Simulation summary

formula  space group  functional  magnetic moment [μB/atom]
Ga₂CoMn₂Eu  P6/mmm, #191  PBE+U  0.04